First-principles data

Calculations on the reaction Rh(cod)(Cp)* → Rh(cyclo[CH2CH2CHCHCH2CHCHCH])(Cp)* + H* on Rh(211) precovered with 7.3 CO per nm² (1.78 nm² cell, cod: 1,5-cyclooctadiene) with harmonic transition-state theory on RPBE//rev-vdW-DF2 (remark: an adsorbate's ring lies on the surface, and has nearly left its metal; the barrier may be far too high, as the path may not begin at the reactant's lowest pose; may be too fast, as any rise to the separated fragments isn't counted; the reactant is unbound in this method, so this means little) yield a lg(k_fwd/s⁻¹) at 200 °C of -6.2, a lg(k_fwd/s⁻¹) at 300 °C of -3.0 and a lg(k_fwd/s⁻¹) at 400 °C of -0.7.

Calculations on SiBrN(CH3)2* dissociation to N(CH3)2* and SiBr* on the silicon-terminated (021) surface of C49-phase TiSi2 (a < c < b setting) with harmonic transition-state theory on rev-vdW-DF2 (remark: this method missed its lab check on barriers) yield a lg(k_fwd/s⁻¹) at 200 °C of 10.6, a lg(k_fwd/s⁻¹) at 300 °C of 11.0, a lg(k_fwd/s⁻¹) at 400 °C of 11.4 and a base-10 logarithm of the per-site reverse rate constant in s⁻¹ at 300 °C and unit coverages of 7.2.

With harmonic transition-state theory on r2SCAN+rVV10//rev-vdW-DF2, we obtain for the reaction CH3CH2CH* → CH3CH2C* + H* on Si/Ti-terminated Ti5Si3(0001) (remark: the same calculation in rev-vdW-DF2 missed its lab check on barriers; run without spin, with rev-vdW-DF2's change with spin added; the program warned about an electronic state) a lg(k_fwd/s⁻¹) at 200 °C of 8.8, a lg(k_fwd/s⁻¹) at 300 °C of 9.5, a lg(k_fwd/s⁻¹) at 400 °C of 10.0 and a base-10 logarithm of the per-site reverse rate constant in s⁻¹ at 300 °C and unit coverages of -1.3.

Calculations on the surface reaction (CH3)3CNH2_ads → (CH3)3CNH_ads + H_ads on Mo(110) with 1.7 × 10¹⁴ cm⁻² of preadsorbed C6H6 (surface cell area 1.75 nm²) with harmonic transition-state theory on rev-vdW-DF2 (remark: this method missed its lab check on clean surfaces' barriers; may be too fast, as any rise to the separated fragments isn't counted) yield a lg(k_fwd/s⁻¹) at 200 °C of 6.9, a lg(k_fwd/s⁻¹) at 300 °C of 7.9 and a lg(k_fwd/s⁻¹) at 400 °C of 8.6.